{"formula": "otherwise hydrogen-covered silicon (110) face", "case": "band of the Sb-H stretch of SbH2 bonded to Si (2 modes per cell) at the reacting site after the step SbH3(g) → SbH2* + H* (at two bonded surface atoms (bare Si and bare Si)), in-plane cell area of 1.3 nm²", "xc": "r2SCAN+rVV10", "remark": "not checked against measurements; this method's intensities are noisy on Si and Ge, and weak ones by twofold or more; the product may have lower forms", "IR band intensity per simulation cell (electric field along the surface normal) [km/mol]": 27}
{"formula": "hydroxylated monoclinic HfO2(-111), with 2.3 terminal OH, 2.3 bridging OH and 2.3 H2O per nm²", "case": "band of the wag of OH2 bonded to Hf (mixed with the rock of OH2 bonded to Hf; bend of OH bonded to two Hf; the lower in wavenumber of 2 such; one mode per cell), 1.3 nm² cell", "xc": "GGA-PBEsol", "remark": "not checked against measurements; rough, from few k-points", "infrared band strength per cell, summed over the two in-plane axes [km/mol]": 110}
{"formula": "α-cristobalite SiO2(101) with 4.9 single silanols per nm²", "case": "band of the umbrella of CH3 bonded to N (mixed with the antisymmetric deformation of CH3 bonded to Si; 2 modes per cell) at the reacting site after the step O-H* + SiMe2(NMe2)2 → O-SiMe2(NMe2)* + HNMe2, 1.6 nm² cell", "xc": "GGA-PBEsol", "remark": "not checked against measurements; the product may have lower forms", "IR band intensity per simulation cell (electric field along the surface normal) [km/mol]": 5.8}
{"formula": "otherwise hydrogen-covered germanium (110) face", "case": "band of the bend of GeH bonded to three Ge (the higher in wavenumber of 2 such; one mode per cell) at the reacting site after the step GeH3* → GeH* + H2(g) (at two bonded surface atoms (Ge-GeH3 and Ge-H)), in-plane cell area of 1.4 nm²", "xc": "rev-vdW-DF2", "remark": "not checked against measurements; the product may have lower forms", "IR band intensity per simulation cell (electric field along the surface normal) [km/mol]": 0.0}
{"formula": "β-Si₃N₄(0001) with 6.0 NH₂/nm² and 6.0 NH/nm²", "case": "band of the free N-H stretch of weakly hydrogen-bonded NH2 bonded to Hf and Si (one mode per cell) at the reacting site before the step N-HfCl3* + NH3 → N-HfCl2(NH2)* + HCl (earlier: HfCl4 binds at N-H and loses Cl as HCl), in-plane cell area of 1.5 nm²", "xc": "r2SCAN+rVV10", "remark": "not checked against measurements", "IR band intensity per simulation cell (electric field along the surface normal) [km/mol]": 0.8}
{"formula": "fluorinated rutile GeO2(110), with 5.6 terminal F and 5.6 bridging F per nm²", "case": "band of the Ge-F stretch of F bonded to Ge (6 modes per cell), in-plane cell area of 1.1 nm²", "xc": "rev-vdW-DF2", "remark": "not checked against measurements", "IR band intensity per simulation cell (electric field along the surface normal) [km/mol]": 180}